First-principles data

r2SCAN+rVV10 run on Rb2CdSiSe4 in I-42m finished: ρ = 4.55 g/cc, energy above the lowest-energy combination of other phases = 4 meV atom⁻¹, E_coh per atom = 3.36 eV per atom
r2SCAN, from the optical spectrum run on Tm3Sb in P4_2/n finished: Drude plasma frequency = 1.46 eV
r2SCAN+U with independent particles and r2SCAN+U's gap, where absorption reaches 1 per μm run on murdochite-type Ni6MnO8 in Fm-3m, gap: own, wavelength: 589, thickness: 200 (remark: by direct transitions alone, 0.39 eV above the indirect gap) finished: threshold energy hν for an absorption coefficient of 1 per micron = 2.75 eV
DFT (r2SCAN) run on Sc2C in P-3m1 finished: formation energy = -0.55 eV per atom
Boltzmann equation in r2SCAN run on spinel Mg2GeO4 finished: off-diagonal fraction κ_OD/κ_L at room temperature (BTE, r2SCAN) = 2.00 %, anisotropy factor κ_lat(max)/κ_lat(min) at room temperature from the BTE with the r2SCAN meta-GGA = 1.00, smallest principal value of the lattice thermal conductivity tensor at room temperature from the Boltzmann transport equation with r²SCAN = 34.25 W/m·K, mean fractional phonon linewidth at room temperature from r²SCAN Boltzmann transport calculations = 0.80 %, κ_l,avg (300 K, phonon BTE, r2SCAN) = 34.25 W/m·K
DFT (r2SCAN) run on BaLaCuS3 in Pnma, (301) surface finished: surface energy = 0.59 J m⁻²
r2SCAN+rVV10 run on TbScTe in P4/nmm finished: ρ = 7.37 g/cc, energy above the lowest-energy combination of other phases = -2 meV atom⁻¹, total DOS at the Fermi energy = 0.46 per eV per atom
DFT (r2SCAN) run on (0001) Mn12Ge5 surface in R32 finished: surface energy = 1.47 J m⁻²
hybrid DFT (HSE06) run on CdGa4Sb4Se in R3m finished: mean atomic volume = 29.0 Å3/atom
r2SCAN's bands fitted to HSE06's (with spin-orbit coupling) run on Ga4GeSb2Te in I-42m finished: HSE06+SOC band gap of the bands used = 0.67 eV
DFT (r2SCAN) run on Pt2Cu in Pnma finished: ρ = 17.67 g/cc, energy above the lowest-energy combination of other phases = 27 meV atom⁻¹, E_coh per atom = 5.21 eV per atom, total DOS at the Fermi energy = 0.75 per eV per atom
the bands' velocities (r2SCAN, with PBEsol's spin-orbit correction) run on HfVSi in P4/nmm finished: ω_p (r2SCAN + SOC correction, if any) = 3.73 eV
DFT (r2SCAN) run on (1 0 0) CdAsP surface in Pna2_1 finished: surface energy = 0.48 J m⁻²
DFT (r2SCAN) run on BaHo2O4 in Pnma finished: mean atomic volume = 15.3 Å3/atom
DFT (r2SCAN) run on TiW3 in Immm finished: average interband ε_2 from 800 to 2500 nm = 44.7, spectrally averaged (700–1350 nm) volume-normalised absorption of a small nanosphere in water = 3.8 μm² per μm³, spectrally averaged (400–700 nm) volume-normalised absorption of a small nanosphere in water = 11.4 μm² per μm³
the Bethe-Salpeter equation for an X-ray absorption spectrum (on r2SCAN's bands) run on YAB (YAl3(BO3)4), element: O, site: O2 (remark: at one of O's 3 sites) finished: σ_abs at the first O K-edge XAS peak (BSE) = 1.43 Mb